{"formula": "tetragonal Cd2 Se3 Zn1", "sg": "I-4m2", "case": "(100) face, 6.4 Å slab", "xc": "HSE06@PBE", "IP [eV]": 6.2}
{"formula": "orthorhombic O6 Pb2 Ti1 Zr1", "sg": "Pmm2", "case": "N(O) (next to 2 Ti), on 1 of 24 sublattice sites", "xc": "DFT (r2SCAN)", "remark": "doubtful: it includes the strain energy of another functional's geometry", "energy of substitution [eV]": 5.0}
{"formula": "ZrSiO4", "case": "(001) film, about 13 Å thick", "xc": "DFT-PBEsol", "a [Å]": 4.734, "average nearest-neighbor distance [Å]": 1.735, "vertical distance between the top and bottom atoms [Å]": 12.16}
{"formula": "trigonal Hf1 Pt2 S6", "sg": "P-31m", "case": "freestanding sheet, 1 layer thick", "xc": "SCAN", "effective mass of electrons [m_0]": 1.03}
{"formula": "Nb1 S2 Se2 W1", "case": "V(Se)[0] (next to 2 Nb and 1 W) in a sheet, supercell size: 36 atoms", "xc": "DFT-PBEsol", "remark": "doubtful", "work function Φ [eV]": 5.6}
{"formula": "rhombohedral Pb1 S1 Sn1 Te1", "sg": "R3m", "case": "V(Te)[0], supercell size: 28 atoms", "xc": "DFT-PBE", "remark": "doubtful", "net magnetic moment of the simulation cell (spin only) [μB]": 0.328, "max. atomic spin moment m_s [μB]": 0.016}
{"formula": "δ-WN", "case": "(11-20) face, 11.5 Å slab", "xc": "DFT-PBE", "average nearest-neighbor distance [Å]": 2.148, "film thickness (nucleus to nucleus) [Å]": 9.889, "shortest interatomic distance d_min [Å]": 2.098}
{"formula": "Na3As-type Rb3As", "sg": "P6_3/mmc", "xc": "DFT-PBE", "E_form [eV atom⁻¹]": -0.3}
{"formula": "orthorhombic Ba1 O6 Sr1 Zr2", "sg": "Imm2", "xc": "DFT-PBE", "remark": "doubtful", "directionally averaged hole effective mass (harmonic mean) [m_0]": 2.487}
{"formula": "CrMoCN", "sg": "P3m1", "xc": "DFT-PBE", "remark": "doubtful", "a [Å]": 2.809, "lattice constant c [Å]": 5.437, "mass density [g/cm3]": 7.777, "average nearest-neighbor distance [Å]": 2.084, "shortest interatomic distance d_min [Å]": 2.048}
{"formula": "monoclinic Cd2 Cl3 P3 Zr2", "sg": "C2/m", "xc": "PET-OMAD-S (machine-learned potential)", "remark": "doubtful: it includes the strain energy of another functional's geometry", "E_form [eV atom⁻¹]": -0.8}
{"formula": "monoclinic Mo1 Se4 W1", "sg": "C2/m", "case": "freestanding sheet, 2-layer-thick film", "xc": "PBE+D3(BJ)", "cleavage energy E_cl [J/m^2]": 0.6}